- reaction in water in which HF, acting with H₃PO₄, cleaves the Si–O bond of a SiF₃-OSiH₃ cluster used to model SiO₂, 3 extra explicit H2O, [preassociated etchant] = 1 M, associative mechanism: PBE0-D3(BJ)/SMD//B3LYP-D4 (remark: this method missed its lab check) relative Gibbs free energy of transition state 4 at 25 °C (Si–O bond cleavage and H transfer, separated reactants = 0) 35.4 kJ mol⁻¹, ΔG(separated reactants → product complex) at 25 °C 17.3 kJ mol⁻¹